First-principles data

r2SCAN meta-GGA gives an In atom (bonded to 5 O; to 6 O without the defect; 2.62 Å from the defect) at an O vacancy (charge 0; the missing O was bonded to 2 In and 2 Zn; nearest metals Zn at 1.6 Å, In at 2.0 Å, Zn at 2.2 Å, In at 2.6 Å and Zn at 2.7 Å) in a-In-Zn-O (cation ratio In:Zn = 1:3) (remark: not checked against measurements; a learned potential made the glass; it may ionize in a larger cell; with the core hole its sign may differ) an initial-state contribution to the In 1s binding energy shift from the average over In atoms in the defect-free film of -0.23 eV and a ΔE_B(In 1s, initial state) with respect to the same site in the defect-free cell of 0.17 eV.

r2SCAN+rVV10 gives tetragonal (P42/nmc) HfO2 with Y on 6.25% of the cation sites and Nb on 6.25% of the cation sites (stress-free, one quasi-random Hf28Y2Nb2O64 cell) (remark: the tetragonal cell is distorted, and is tetragonal only on average; the cell is held, and may deform if free) a ⟨Z*⟩ of Y of 4.00 e, a ⟨Z*⟩ of Hf of 5.28 e, a ⟨Z*⟩ of Nb of 6.00 e and a ⟨Z*⟩ of O of -2.62 e.

ωB97M-V//r2SCAN+rVV10 gives Hf(NEtMe)4 adsorbed on α-cristobalite SiO2(101) with 4.9 Si-CH3 per nm² (adsorbed without dissociation, 0.61/nm²) (remark: not checked against measurements) an adsorption energy (negative if bound) of -0.77 eV.

r2SCAN ΔSCF on r2SCAN+rVV10 geometries predicts that a surface Si atom (bonded to 3 Co and 3 Si, and to Ga of the adsorbate; level with the adsorbate-free surface's top heavy atom) beside reacted GaEt3 (split into C4H10Ga (on Co and Si) and C2H5 (on Si)) on clean Si-Co-Si trilayer-terminated CoSi2(111) (adsorption density 0.91 nm⁻²) (remark: its lab check passed, but had no case like this; other products may be lower) has an E_B(Si 2p3/2) (E_F = 0, calibrated to one experimental line) of 98.63 eV, a binding energy offset of the silicon 2p3/2 photoemission peak from the substrate's own peak of -0.76 eV, a Si 2p3/2 BE shift from the substrate line (initial-state part only) of -0.52 eV and a Si 2p3/2 final-state shift vs. the substrate line of -0.24 eV.

r2SCAN+rVV10//rev-vdW-DF2 predicts that the reaction Al(Me-amd)(C2H5)2* → Al(C2H5)2* + Me-amd* on Al-terminated RuAl(100) (Me-amd: N,N'-dimethylacetamidinate) (remark: the same calculation in rev-vdW-DF2 missed its lab check) has a barrier height from the adsorbed reactant to the transition state of 0.96 eV and an apparent activation barrier, referenced to the gas-phase reactant of -1.14 eV.

one-shot HSE06 on r2SCAN+rVV10 orbitals and geometries gives a free-standing (100) film of 6 cation layers cut from antipolar orthorhombic (Pbca) Hf0.5Zr0.5O2 (indexed on a 10.0 × 5.2 × 5.1 Å cell, Hf and Zr in alternate planes, at +1.5% biaxial strain, bare) (remark: not checked against measurements; the k-mesh can miss a band edge) a mean electron affinity χ of the two faces, referenced to the bulk conduction band minimum of 3.01 eV.

HSE06 hybrid DFT predicts that C on Si's site next to interstitial C in diamond cubic Si (Fd-3m) (charge 0, spin 1, about D2d symmetry, nucleus: Si with 4 Si at 2.35 to 2.36 Å, 9.24 Å from the atom with the most spin, mean of 8 alike) (remark: the isotropic part lacks core polarization) has a smallest-magnitude principal value of the ²⁹Si hyperfine tensor of -2.88 MHz, a ²⁹Si hyperfine parameter A_2 (principal values ordered by magnitude) of -2.98 MHz and a largest-magnitude principal value of the ²⁹Si hyperfine tensor of -3.23 MHz.

ωB97M-V//ωB97X-D3(BJ) gives the gas-phase dissociative electron attachment e⁻ + AsO2Br → AsOBr + O⁻ (remark: not checked against measurements) a 0 K thermochemical threshold energy of 1.25 eV.

RPBE gives interstitial N solute at the asymmetric 52.2° Σ75 (3 -4 0)/(2 -11 10) boundary in fcc Cu (90 sites prescreened with a machine-learned potential, this one at rank 2 from the most stable, 1.04 solute atoms per square nanometre) (remark: not checked against measurements; may depend on the cell's size) an energy change on moving the solute from its most stable site in bulk Cu to this site (negative if bound) of -0.53 eV.

optB86b-vdW gives a parallel bilayer of H-MoTe2 midway between AbA BcB and AbA CaC stacking (compressive normal stress of 8 GPa across the layers, letters run bottom to top, capital letters denote anions) (remark: not checked against measurements; sensitive to the choice of valence shells) a ΔH relative to AbA BcB of 94.20 meV per unit cell and an interlayer gap Δz between the interfacial atomic planes of 2.980 Å.

DFT-LDA predicts that wurtzite Al0.67Sc0.33N with 2.08% Mg on the cation sublattice and 2.08% O on the anion sublattice (unstressed, disorder represented by a single Al31Sc16MgN47O quasirandom cell) (remark: the same calculation in r2SCAN+rVV10 missed its lab check) has a high-frequency dielectric constant perpendicular to the c axis of 5.33 and an electronic contribution-only relative permittivity ε_∞,33, 3 ∥ c of 5.62.

ωB97M-V/SMD//B3LYP-D4 gives the 1st TS of Ta-O scission in Ta2O5 wet etching (etchant HBr, water solvent, cluster model TaO(OH)2-OTaO(OH)2) (3 further explicit waters, etchant at 1 mol/L, its parts already together, a path on which the metal first binds the new group; at this point: Ta-Br forms) a Ta-O WBO (bond to leaving group) of 0.52, an intrinsic atomic orbital (IAO) charge on the Ta center of 1.96 e, an IAO charge on the leaving O of -0.80 e and a Ta-Br WBO (bond being formed) of 0.06.